When a Ge atom (in C6H18Cl2GeSbSi2; bonded to 2 Cl and Sb, and to O of the surface) of the adsorbed product of the step O-GeCl3* + Sb(SiMe3)3 → O-GeCl2(Sb(SiMe3)2)* + SiMe3Cl (earlier: GeCl4 binds at O-H and loses Cl as HCl) on low-cristobalite SiO2 (101) facet terminated by single silanols at 4.9/nm² (adsorbate coverage of 0.61 per nm²) is calculated with r2SCAN ΔSCF on r2SCAN+rVV10 geometries (remark: not checked against measurements; a 3p hole stands in for the 3d one; the product may have lower forms; less sure, as electrons probably drifted into a level that the hole pulls down), the core-level Ge 3d5/2 binding-energy shift (relative to Ge bonded to 4 Cl in gaseous GeCl4) is -2.05 eV and the final-state (screening) part of the Ge 3d5/2 shift (relative to Ge bonded to 4 Cl in gaseous GeCl4) is -1.15 eV.